Calculated properties

When tetragonal MgHfN₂ in I4₁/amd is calculated with rev-vdW-DF2, the magnetic moment per atom is 0.0 μ_B/atom.

We ran r²SCAN+U on trigonal Ni₄Nb₂O₉ in P-3c1 and found that its magnetic moment per atom is 0.0 μ_B/atom.

We ran HSE06 hybrid DFT on TlSnI3 in Cmcm and found that its magnetic moment per atom is 0.0 μ_B/atom.

We ran r2SCAN meta-GGA on cubic Li₂IrIn in F-43m and found that its magnetic moment per atom is 0.0 μ_B/atom.